Simulation summary

Task: estimate the r2SCAN+rVV10 result for P(010) [Cmce]/LuNbO4(110) [C2/c].
Answer: work of separation 0.52 J/m2, minimum atom–atom distance between film and substrate 2.74 Å and interface dipole 0.03 eV

Q: What does a dielectric-dependent hybrid+SOC give for β-Al1.5Ga0.5O3/β-Al1.25In0.25Ga0.5O3 on β-Al1.25In0.25Ga0.5O3(−201) (remark: this method failed a lab check: barrier for holes)?
A: The valence band offset ΔE_v (positive if lower in the second layer) is -0.297 eV.

Task: estimate the DFT (r2SCAN) result for substitutional B at the SiO2/Si(001) interface, Si site, rough interface model (at a coverage of 0.42 × 10¹⁴ atoms cm⁻²) (remark: a nearly equal site gives another shift; an idealized interface; this method failed its lab check).
Answer: impurity energy at the interface relative to the Si interior -0.07 eV

Task: estimate the r2SCAN with HSE06 band edges result for a TaTl/amorphous HfO2 stack (remark: a learned potential made the glass; doubtful).
Answer: Φ_Bp 3.892 eV

Task: estimate the r2SCAN+rVV10 with HSE06 band edges result for a film of Mg2Si(110) [Fm-3m] on Dy2O3(110) [Ia-3] (remark: 4f levels left out).
Answer: valence band offset ΔE_v (positive if lower in the substrate) 4.09 eV and conduction band offset ΔE_c (positive if lower in the substrate) -0.86 eV

Task: estimate the DFT (r2SCAN) result for a ZrNi3 contact to Si(001).
Answer: areal energy density of the interface 0.11 J/m2

Task: estimate the r2SCAN+rVV10 result for Pnma Co2Si(001) on P63/mmc WSe2(0001) (remark: this method failed a lab check: work of separation).
Answer: work of separation 0.72 J/m2

Q: What does HSE06+SOC give for Al0.125Ga0.875As0.875P0.125/AlAs on GaAs(110)?
A: The conduction band offset ΔE_c (positive if lower in the first layer) is -0.016 eV, the valence band offset ΔE_v (positive if lower in the second layer) is 0.467 eV, the calculated band gap E_g of the first layer is 1.518 eV and the calculated band gap E_g of the second layer is 1.969 eV.